## ε-InSe, Ru incorporated on the Se sublattice (site 1 of 2), site fraction 1/16
DFT-HSE06 results
remark: doubtful: it includes the strain energy of another functional's geometry
substitution energy: 4.27 eV

## Ti4GaC2Se (P-6m2, hexagonal), Zr incorporated on the Ti sublattice (site 2 of 2), site fraction 1/16
DFT-HSE06 results
substitution energy: 0.05 eV